According to DFT (r2SCAN), GeV4Te4S4 in F-43m, no. 216 (remark: without LO-TO splitting) has a top zone-centre optical mode of 408 cm^-1.
According to r2SCAN+SOC, electron transport in BiGaNi2Hf2 in I-42d, no. 122 (remark: The undoped crystal's own electrons and holes change the coefficient by 10 μV/K or more up to 10¹⁹ per cm³ at 600 K and up to 10²⁰ at 900 K, and the second set's often at heavier doping and lower temperature too. Those values hang on the gap, and on giving electrons and holes the same relaxation time. HSE06 gives these bands a gap of 0.42 eV) has a maximum power factor divided by relaxation time at 300 K of 13 ×10¹⁰ W/(m K² s), a maximum power factor divided by relaxation time at 600 K of 34 ×10¹⁰ W/(m K² s) and a maximum power factor divided by relaxation time at 900 K of 61 ×10¹⁰ W/(m K² s).
According to r2SCAN+U, TiNi4GeO8 in F-43m, no. 216 has an E_hull of 2 meV/atom and a mass per unit volume of 5.62 g/cm3.
At the DFT-PBEsol level, FeCu3S4 in I-42m, no. 121 shows an EPC constant λ for minority-spin electrons of 0.19 and a minority-spin transport electron-phonon coupling constant of 0.20.